{"compound": "a-BN:H (45 at.% B, 29 at.% N and 26 at.% H, mass density 2.031 g cm⁻³)", "method": "r²SCAN+rVV10", "remark": "a learned potential made the glass", "system pressure [GPa]": 3.0}
{"compound": "amorphous C89Si11 at 3.146 g/cm³", "method": "r²SCAN+rVV10", "remark": "a learned potential made the glass", "system pressure [GPa]": 5.3}
{"compound": "an amorphous solid of 100.0% C by atoms, at 2.3 g/cm³", "method": "r²SCAN+rVV10", "remark": "a learned potential made the glass", "system pressure [GPa]": 0.0}
{"compound": "a-Si:H (73 at.% Si and 27 at.% H, mass density 2.068 g cm⁻³)", "method": "r²SCAN+rVV10", "remark": "a learned potential made the glass", "system pressure [GPa]": 2.2}
{"compound": "a-SiB3C16 (mass density 2.049 g cm⁻³)", "method": "r²SCAN+rVV10", "remark": "a learned potential made the glass", "system pressure [GPa]": -2.4}